When LaAgZn₂ (R3m, #160) is calculated with DFT-r2SCAN, the basal-plane ρλ is 10.36 10⁻¹⁶ Ω m² and the (ρλ)_c is 24.51 10⁻¹⁶ Ω m². When Mg₂Pt₄Ag₂B (I4/mmm, #139) is calculated with DFT-PBEsol, the theoretical bandgap energy is 0.0 eV. When WMoNi2 (Pm) is calculated with DFT-PBEsol, the bulk resistivity at room temperature is 20 uOhm cm. When Sc6InAgZn4 (I4/mmm) is calculated with DFT-PBEsol, the average DOS within approximately ±0.4 eV of the Fermi level is 0.855 states/eV per atom, the G_Hill is 40.34 GPa, the Young's modulus (Voigt–Reuss–Hill average) is 104.2 GPa, the stiffness matrix element C11 is 155.5 GPa, the stiffness matrix element C12 is 21.70 GPa and the stiffness matrix element C13 is 71.15 GPa. When TaAu (P4/nmm, #129) (2/2 superlattice) is calculated with DFT (LDA), the average DOS within approximately ±0.4 eV of the Fermi level is 0.810 states/eV per atom. We ran CHGNet 0.3.0 (machine-learned potential) on NbV₃Ni₈ (Immm, #71) and found that its lowest zone-centre optic mode frequency (negative when imaginary) is -86.60 cm^-1. We ran mTASK on LiAlC (F4̄3m, #216) and found that its me* is 0.24 m₀. We ran r2SCAN+SOC on Sc₂SnN₃ (Immm, #71) and found that its E_form is -1.2 eV/atom. We ran revTPSS on barium hexafluoroplatinate (BaPtF₆) (R3̄m, #166) (remark: doubtful) and found that its me* is 1.62 m₀. When In₄Se₃S (R3m, #160) (under 0.5 GPa) is calculated with HSE06+D3(BJ), the theoretical bandgap energy is 1.3 eV. When Ir₅LiAl₄ (P4/mmm, #123) is calculated with DFT (LDA), the average DOS within approximately ±0.2 eV of the Fermi level is 0.289 states/eV per atom. We ran LMBJ on Rb₂CaThS₄ (P2/m, #10) and found that its me* is 1.71 m₀.